Simulation summary

We ran r²SCAN+rVV10 on MgBiNaCl6 (space group P-31c, No. 163) and found that its electrons per atom (filled shells, Bi 6s) is 2.0, its band centre from the valence band top (filled shells, Bi 6s) is -8.63 eV, its electrons per atom (filled shells, Bi 6p) is 1.8, its electrons per atom (filled shells, Cl 3p) is 5.6 and its band centre from the valence band top (filled shells, Cl 3p) is -1.67 eV.
When Zr3TeBr7 (space group P3m1, No. 156) is calculated with r²SCAN+rVV10, the electrons per atom (filled shells, Zr 4d) is 2.8, the electrons per atom (filled shells, Te 5s) is 1.8, the band centre from the valence band top (filled shells, Te 5s) is -10.93 eV, the electrons per atom (filled shells, Te 5p) is 4.3, the band centre from the valence band top (filled shells, Te 5p) is -2.34 eV and the electrons per atom (filled shells, Br 4p) is 5.3.
We ran DFT-r2SCAN on Ga2ZnNi4La (space group R-3m, No. 166) and found that its electrons per atom (filled shells, Zn 3d) is 9.9, its band centre from the Fermi level (filled shells, Zn 3d) is -7.64 eV, its electrons per atom (filled shells, Ga 4s) is 1.3, its band centre from the Fermi level (filled shells, Ga 4s) is -7.25 eV, its electrons per atom (filled shells, Ga 4p) is 2.7 and its band centre from the Fermi level (filled shells, Ga 4p) is -3.50 eV.
We ran DFT-r2SCAN on Na2SnO3 (sodium metastannate) (space group C2/c, No. 15) and found that its electrons per atom (filled shells, Sn 5s) is 0.7, its band centre from the valence band top (filled shells, Sn 5s) is -5.34 eV, its electrons per atom (filled shells, Sn 5p) is 0.9, its band centre from the valence band top (filled shells, Sn 5p) is -2.82 eV, its electrons per atom (filled shells, O 2p) is 5.1 and its band centre from the valence band top (filled shells, O 2p) is -1.24 eV.
When CuPtSr2 (space group P21/m, No. 11) is calculated with DFT-r2SCAN, the electrons per atom (filled shells, Pt 5d) is 9.5, the band centre from the Fermi level (filled shells, Pt 5d) is -2.94 eV, the electrons per atom (filled shells, Cu 3d) is 9.9 and the band centre from the Fermi level (filled shells, Cu 3d) is -2.77 eV.
When C5H8O3S2 (space group P21/c, No. 14) is calculated with r²SCAN+rVV10, the electrons per atom (filled shells, C 2p) is 2.6, the band centre from the valence band top (filled shells, C 2p) is -5.28 eV, the electrons per atom (filled shells, H 1s) is 0.6, the band centre from the valence band top (filled shells, H 1s) is -5.49 eV, the electrons per atom (filled shells, O 2p) is 4.5 and the band centre from the valence band top (filled shells, O 2p) is -4.69 eV.
We ran r²SCAN+rVV10 on RbUBr6 (rubidium hexabromouranate(V)) (space group R-3, No. 148) and found that its electrons per atom (filled shells, Rb 4p) is 6.0, its band centre from the valence band top (filled shells, Rb 4p) is -9.80 eV, its electrons per atom (filled shells, U 6d) is 2.5, its electrons per atom (filled shells, U 5f) is 2.8, its band centre from the valence band top (filled shells, U 5f) is -0.88 eV and its electrons per atom (filled shells, Br 4p) is 5.2.
We ran DFT-r2SCAN on Al3ZnPt4Y2 (space group P-4m2, No. 115) and found that its electrons per atom (filled shells, Al 3p) is 2.3 and its band centre from the Fermi level (filled shells, Al 3p) is -3.58 eV.
We ran DFT-r2SCAN on BiB2O5H (space group P31, No. 144) and found that its electrons per atom (filled shells, Bi 6s) is 1.8, its band centre from the valence band top (filled shells, Bi 6s) is -8.38 eV, its electrons per atom (filled shells, Bi 6p) is 1.3, its band centre from the valence band top (filled shells, Bi 6p) is -3.93 eV, its electrons per atom (filled shells, H 1s) is 0.4 and its band centre from the valence band top (filled shells, H 1s) is -6.75 eV.
When Sr3Cu4Ga4 (space group Immm) is calculated with DFT-r2SCAN, the electrons per atom (filled shells, Cu 3d) is 9.8, the band centre from the Fermi level (filled shells, Cu 3d) is -3.10 eV, the electrons per atom (filled shells, Ga 4s) is 1.5, the band centre from the Fermi level (filled shells, Ga 4s) is -6.21 eV, the electrons per atom (filled shells, Ga 4p) is 2.8 and the band centre from the Fermi level (filled shells, Ga 4p) is -2.06 eV.
When PtCu2Si (space group Imm2, No. 44) is calculated with DFT-r2SCAN, the electrons per atom (filled shells, Cu 3d) is 9.7, the band centre from the Fermi level (filled shells, Cu 3d) is -3.31 eV, the electrons per atom (filled shells, Pt 5d) is 9.1, the band centre from the Fermi level (filled shells, Pt 5d) is -4.26 eV, the electrons per atom (filled shells, Si 3p) is 3.1 and the band centre from the Fermi level (filled shells, Si 3p) is -4.91 eV.
When NiTlSO4 (space group P21/m, No. 11) is calculated with r²SCAN+U, the electrons per atom (filled shells, Tl 6s) is 1.9, the band centre from the valence band top (filled shells, Tl 6s) is -5.35 eV, the electrons per atom (filled shells, Tl 6p) is 0.7, the band centre from the valence band top (filled shells, Tl 6p) is -3.62 eV, the electrons per atom (filled shells, Ni 3d) is 8.7 and the band centre from the valence band top (filled shells, Ni 3d) is -1.82 eV.
When InAgLa2 (space group P4/mmm, No. 123) is calculated with DFT-r2SCAN, the electrons per atom (filled shells, La 5d) is 2.2, the band centre from the Fermi level (filled shells, La 5d) is -1.67 eV, the electrons per atom (filled shells, La 4f) is 0.1, the band centre from the Fermi level (filled shells, La 4f) is -1.21 eV, the electrons per atom (filled shells, Ag 4d) is 9.7 and the band centre from the Fermi level (filled shells, Ag 4d) is -5.00 eV.
When Y8CAs3S3 (space group R-3m, No. 166) is calculated with DFT-r2SCAN, the electrons per atom (filled shells, Y 4d) is 2.0, the electrons per atom (filled shells, C 2p) is 3.4, the band centre from the Fermi level (filled shells, C 2p) is -2.27 eV, the electrons per atom (filled shells, As 4s) is 1.5, the band centre from the Fermi level (filled shells, As 4s) is -11.23 eV and the electrons per atom (filled shells, As 4p) is 3.9.
We ran DFT-r2SCAN on InPd3Ba (space group Imma, No. 74) and found that its electrons per atom (filled shells, In 5p) is 2.2 and its band centre from the Fermi level (filled shells, In 5p) is -2.47 eV.
When K2TaI2Br4 (space group P-1) is calculated with r²SCAN+rVV10, the electrons per atom (filled shells, K 3p) is 6.0, the band centre from the valence band top (filled shells, K 3p) is -14.40 eV, the electrons per atom (filled shells, Ta 5d) is 3.5, the electrons per atom (filled shells, I 5p) is 5.4, the band centre from the valence band top (filled shells, I 5p) is -2.86 eV and the electrons per atom (filled shells, Br 4p) is 5.4.
When NbSeI3 (space group C2/c) is calculated with r²SCAN+rVV10, the electrons per atom (filled shells, Nb 4d) is 4.0, the electrons per atom (filled shells, Se 4p) is 4.0, the band centre from the valence band top (filled shells, Se 4p) is -3.70 eV, the electrons per atom (filled shells, I 5p) is 5.2 and the band centre from the valence band top (filled shells, I 5p) is -2.31 eV.
When PbRb2Cl4F2 (space group C2/m, No. 12) is calculated with r²SCAN+rVV10, the electrons per atom (filled shells, Rb 4p) is 6.0, the band centre from the valence band top (filled shells, Rb 4p) is -8.19 eV, the electrons per atom (filled shells, Pb 6s) is 1.1, the band centre from the valence band top (filled shells, Pb 6s) is -7.17 eV, the electrons per atom (filled shells, Pb 6p) is 0.9 and the band centre from the valence band top (filled shells, Pb 6p) is -3.00 eV.
We ran DFT-r2SCAN on MgTb2Ge2 (space group P4/mbm, No. 127) and found that its electrons per atom (filled shells, Tb 5d) is 2.3, its band centre from the Fermi level (filled shells, Tb 5d) is -2.11 eV, its electrons per atom (filled shells, Ge 4s) is 1.4, its band centre from the Fermi level (filled shells, Ge 4s) is -8.74 eV, its electrons per atom (filled shells, Ge 4p) is 3.2 and its band centre from the Fermi level (filled shells, Ge 4p) is -2.60 eV.
When LaScCu2Si2 (space group P-3m1) is calculated with DFT-r2SCAN, the electrons per atom (filled shells, Cu 3d) is 9.7, the band centre from the Fermi level (filled shells, Cu 3d) is -3.62 eV, the electrons per atom (filled shells, Si 3p) is 3.4 and the band centre from the Fermi level (filled shells, Si 3p) is -2.72 eV.
We ran r²SCAN+rVV10 on MoTa2S6 (space group C2/m, No. 12) and found that its electrons per atom (filled shells, Ta 5d) is 3.7, its electrons per atom (filled shells, Mo 4d) is 5.2, its band centre from the Fermi level (filled shells, Mo 4d) is -3.01 eV, its electrons per atom (filled shells, S 3p) is 4.4 and its band centre from the Fermi level (filled shells, S 3p) is -3.54 eV.
When RuSnSbO6 (space group P42nm, No. 102) is calculated with DFT-r2SCAN, the electrons per atom (filled shells, Sn 5s) is 0.6, the band centre from the valence band top (filled shells, Sn 5s) is -8.77 eV, the electrons per atom (filled shells, Sn 5p) is 0.9, the band centre from the valence band top (filled shells, Sn 5p) is -6.52 eV, the electrons per atom (filled shells, Ru 4d) is 6.2 and the band centre from the valence band top (filled shells, Ru 4d) is -2.62 eV.
When Zn3Mg3Ca (space group P63/m, No. 176) is calculated with DFT-r2SCAN, the electrons per atom (filled shells, Zn 3d) is 10 and the band centre from the Fermi level (filled shells, Zn 3d) is -7.48 eV.
When ZnCuSc (space group Amm2, No. 38) is calculated with DFT-r2SCAN, the electrons per atom (filled shells, Sc 3d) is 2.0, the band centre from the Fermi level (filled shells, Sc 3d) is -1.72 eV, the electrons per atom (filled shells, Cu 3d) is 9.7, the band centre from the Fermi level (filled shells, Cu 3d) is -3.27 eV, the electrons per atom (filled shells, Zn 3d) is 9.9 and the band centre from the Fermi level (filled shells, Zn 3d) is -7.40 eV.
When La2LiCsO4 (space group Cmcm, No. 63) is calculated with DFT-r2SCAN, the electrons per atom (filled shells, O 2p) is 4.9 and the band centre from the valence band top (filled shells, O 2p) is -1.05 eV.
We ran DFT-r2SCAN on Np2PaS6 (space group Immm, No. 71) and found that its electrons per atom (filled shells, S 3p) is 4.4 and its band centre from the Fermi level (filled shells, S 3p) is -3.13 eV.
When BNH3F3 (space group Pbca, No. 61) is calculated with r²SCAN+rVV10, the electrons per atom (filled shells, B 2p) is 0.9, the band centre from the valence band top (filled shells, B 2p) is -3.93 eV, the electrons per atom (filled shells, N 2p) is 4.2, the band centre from the valence band top (filled shells, N 2p) is -3.83 eV, the electrons per atom (filled shells, H 1s) is 0.4 and the band centre from the valence band top (filled shells, H 1s) is -4.39 eV.
When Rb3Ga2F9 (space group P63/mmc) is calculated with DFT-r2SCAN, the electrons per atom (filled shells, F 2p) is 5.7 and the band centre from the valence band top (filled shells, F 2p) is -1.06 eV.
When SrLaCoMnO6 (space group Cm) is calculated with r²SCAN+U, the electrons per atom (filled shells, Mn 3d) is 4.8, the band centre from the valence band top (filled shells, Mn 3d) is -3.90 eV, the electrons per atom (filled shells, O 2p) is 5.0 and the band centre from the valence band top (filled shells, O 2p) is -2.44 eV.
We ran r²SCAN+rVV10 on C10H8N2O2 (space group C2/c, No. 15) and found that its electrons per atom (filled shells, C 2p) is 2.8, its band centre from the valence band top (filled shells, C 2p) is -5.19 eV, its electrons per atom (filled shells, H 1s) is 0.7, its band centre from the valence band top (filled shells, H 1s) is -6.16 eV, its electrons per atom (filled shells, O 2p) is 4.5 and its band centre from the valence band top (filled shells, O 2p) is -2.48 eV.
When LaInAs2O8 (space group I-4, No. 82) is calculated with DFT-r2SCAN, the electrons per atom (filled shells, O 2p) is 4.9 and the band centre from the valence band top (filled shells, O 2p) is -2.23 eV.
When Na2FeU2(C2O4)6·4H2O (space group P-1, No. 2) is calculated with r²SCAN+U, the electrons per atom (filled shells, Fe 3d) is 6.1, the band centre from the valence band top (filled shells, Fe 3d) is -3.21 eV, the electrons per atom (filled shells, U 6d) is 1.4, the band centre from the valence band top (filled shells, U 6d) is -6.22 eV, the electrons per atom (filled shells, U 5f) is 2.6 and the band centre from the valence band top (filled shells, U 5f) is -1.25 eV.